DFT results

We ran SOGGA on YZn2Al (Amm2) and found that its density of states within about 0.2 eV of the Fermi energy is 0.354 states/eV per atom.
We ran r²SCAN on Nb$_2$Zr (Cmcm) and found that its density of states within about 0.2 eV of the Fermi energy is 1.321 states/eV per atom.
When CoTi$_2$ (I4/mmm) (at 2 GPa) is calculated with r²SCAN+rVV10, the density of states within about 0.2 eV of the Fermi energy is 0.756 states/eV per atom, the mean Fermi speed is 3.434 10⁵ m/s, the spin polarization around the Fermi energy is 1.69 % and the highest spin moment of any atom is 1.187 μB.
When AlZr$_2$ (P$\bar{6}$2m) is calculated with r²SCAN, the density of states within about 0.2 eV of the Fermi energy is 0.752 states/eV per atom.
When Cu2Ga2S3Te (P3m1) is calculated with LDA, the density of states within about 0.2 eV of the Fermi energy is 0.262 states/eV per atom.
We ran BEEF-vdW on Ge2S3Te (Pm) (on the lattice of Hf2S3Te) and found that its density of states within about 0.2 eV of the Fermi energy is 0.250 states/eV per atom.
We ran vdW-DF-cx on VSi$_4$C$_5$ (P3m1) and found that its density of states within about 0.2 eV of the Fermi energy is 0.250 states/eV per atom, its spin polarization around the Fermi energy is -16.64 % and its highest spin moment of any atom is 0.486 μB.
When RhTi$_2$Mg (P4mm) (at 6 GPa) is calculated with HISS, the density of states within about 0.2 eV of the Fermi energy is 0.366 states/eV per atom and the mean Fermi speed is 4.153 10⁵ m/s.
When Ti2NiAu (P4mm) (+2.4% biaxial strain in the (100) plane, other dimensions held) is calculated with r²SCAN, the density of states within about 0.2 eV of the Fermi energy is 0.725 states/eV per atom, the mean Fermi speed is 2.972 10⁵ m/s, the elastic strain energy is 17.58 meV/atom and the average in-plane stress (tensile positive) is 7.302 GPa.
We ran r²SCAN+D3(BJ) on H$_2$I$_3$ (Fdd2) and found that its density of states within about 0.2 eV of the Fermi energy is 0.495 states/eV per atom.
We ran rMS-RPBEl on InCa$_3$O (Pm$\bar{3}$m) (at 2 GPa) and found that its density of states within about 0.2 eV of the Fermi energy is 0.658 states/eV per atom.
When MoTaB$_2$ (Amm2) is calculated with OFR2, the density of states within about 0.2 eV of the Fermi energy is 0.378 states/eV per atom and the mean Fermi speed is 5.638 10⁵ m/s.
We ran r²SCAN+rVV10 on CoPt8 (I4/mmm) (+1.5% biaxial strain in the (001) plane) and found that its density of states within about 0.2 eV of the Fermi energy is 1.029 states/eV per atom, its spin polarization around the Fermi energy is -18.65 %, its highest spin moment of any atom is 2.343 μB, its elastic strain energy is 5.311 meV/atom and its average in-plane stress (tensile positive) is 3.741 GPa.
We ran HSE06 on Ru$_2$MgB$_2$ (P4/mbm) and found that its density of states within about 0.2 eV of the Fermi energy is 0.202 states/eV per atom.
When γ-CuTi (P4/nmm) (+2.4% biaxial strain in the (100) plane) is calculated with r²SCAN+D3(BJ)-ATM, the density of states within about 0.2 eV of the Fermi energy is 0.586 states/eV per atom, the mean Fermi speed is 3.972 10⁵ m/s, the elastic strain energy is 8.650 meV/atom and the average in-plane stress (tensile positive) is 4.004 GPa.
We ran SCAN on Al$_3$Ni$_2$IrY$_3$ (P$\bar{6}$2m) and found that its density of states within about 0.2 eV of the Fermi energy is 0.723 states/eV per atom.
When Ga$_2$NiCuCa (I$\bar{4}$m2) is calculated with r²SCAN+rVV10, the density of states within about 0.2 eV of the Fermi energy is 0.504 states/eV per atom.
When Ir$_3$Cr (Pm$\bar{3}$m) is calculated with r²SCAN, the density of states within about 0.2 eV of the Fermi energy is 0.664 states/eV per atom, the mean Fermi speed is 6.115 10⁵ m/s, the spin polarization around the Fermi energy is 41.09 % and the highest spin moment of any atom is 2.389 μB.
We ran rev-vdW-DF2 on MgCd2Sn (P4/mmm) and found that its density of states within about 0.2 eV of the Fermi energy is 0.397 states/eV per atom.
We ran PBEsol on Mo$_3$Ta$_2$W (Cmm2) and found that its density of states within about 0.2 eV of the Fermi energy is 0.549 states/eV per atom, its VRH shear modulus G is 103.5 GPa, its VRH Young's modulus is 274.3 GPa, its direction-averaged Drude plasma frequency is 6.809 eV, its (ρλ)_avg over directions is 8.435 10⁻¹⁶ Ω m² and its Hill-averaged Poisson ratio is 0.325.
When Ag$_2$Ti (P6/mmm) is calculated with HSE06, the density of states within about 0.2 eV of the Fermi energy is 0.669 states/eV per atom, the mean Fermi speed is 4.948 10⁵ m/s, the VRH shear modulus G is 39.11 GPa, the VRH Young's modulus is 105.3 GPa, the C$_{11}$ is 188.8 GPa and the C$_{12}$ is 94.64 GPa.
When LaV2Si2C (P4/mmm) (on the lattice of LaMo2Si2C) is calculated with OFR2, the density of states within about 0.2 eV of the Fermi energy is 0.714 states/eV per atom.
We ran v2-sregTM on V4Pt (R-3m) and found that its density of states within about 0.2 eV of the Fermi energy is 1.018 states/eV per atom.
We ran PBEsol on SnCuCa$_2$N (P4/mmm) and found that its density of states within about 0.2 eV of the Fermi energy is 0.743 states/eV per atom, its direction-averaged Drude plasma frequency is 3.346 eV, its unscreened plasma energy in the basal plane is 2.958 eV, its Drude plasma energy ħω_p along the c axis is 4.013 eV, its (ρλ)_avg over directions is 18.39 10⁻¹⁶ Ω m² and its in-plane ρ$_0$ × λ (⊥ c) is 17.89 10⁻¹⁶ Ω m².
When WMoO$_5$ (Amm2) is calculated with r²SCAN, the density of states within about 0.2 eV of the Fermi energy is 0.306 states/eV per atom.
When MoN (P63/mmc) (+1.2% biaxial strain in the (10-10) plane) is calculated with PBEsol, the density of states within about 0.2 eV of the Fermi energy is 0.387 states/eV per atom, the elastic strain energy is 7.076 meV/atom and the average in-plane stress (tensile positive) is 9.397 GPa.
When Zr$_3$Y (Pmm2) is calculated with LDA (VWN) (remark: doubtful: the average over energy may be far from the value at the Fermi level itself, and can even change the other way), the density of states within about 0.2 eV of the Fermi energy is 0.988 states/eV per atom and the mean Fermi speed is 2.501 10⁵ m/s.
We ran LDA on GaTi$_3$ (Pm$\bar{3}$m) and found that its density of states within about 0.2 eV of the Fermi energy is 0.888 states/eV per atom.
When Mo$_2$WV$_2$ (R$\bar{3}$m) is calculated with r²SCAN, the density of states within about 0.2 eV of the Fermi energy is 0.552 states/eV per atom, the direction-averaged Drude plasma frequency is 6.010 eV, the unscreened plasma energy in the basal plane is 6.249 eV, the Drude plasma energy ħω_p along the c axis is 5.501 eV, the (ρλ)_avg over directions is 8.716 10⁻¹⁶ Ω m² and the in-plane ρ$_0$ × λ (⊥ c) is 8.290 10⁻¹⁶ Ω m².
We ran WC on Sr2CuO3 (Immm) (+2% uniaxial strain along [001]) and found that its density of states within about 0.2 eV of the Fermi energy is 0.124 states/eV per atom.
When NbV$_4$B$_4$ (I4/m) (on the lattice of V4NbC4) is calculated with PBEsol, the density of states within about 0.2 eV of the Fermi energy is 0.480 states/eV per atom.
When SnPtCuSc (F$\bar{4}$3m) is calculated with HSE06, the density of states within about 0.2 eV of the Fermi energy is 0.228 states/eV per atom and the mean Fermi speed is 5.828 10⁵ m/s.